At the PET-OMat-S (machine-learned potential) level, intermetallic Co$_3$PtAl$_4$ (space group R3) shows a polycrystalline transverse sound velocity of 3.032 km s⁻¹ and a θ$_D$ from elastic constants of 430.8 K. According to r2SCAN meta-GGA, BaCaPt3Cu (space group R3m) has a polycrystalline transverse sound velocity of 1.838 km s⁻¹ and a θ$_D$ from elastic constants of 228.3 K.